Simulation summary

a slab model of the antipolar orthorhombic Pbca ZrO2 (001) surface (free-standing, 6 cation layers) (indexed to lattice parameters 10.1, 5.3 and 5.1 Å, clean slab, each 53 Å² surface cell containing 1 O vacancy and 1 Sr on outermost-layer Zr sites) was studied in PBEsol on r2SCAN+rVV10 geometries (remark: the same calculation in r2SCAN+rVV10 missed its lab check; the doped film is only metastable with the dopants in the middle; includes a rearrangement of a face with the dopants in the middle), where its segregation energy from the film's middle (negative if favorable) equals -1.699 eV per Sr.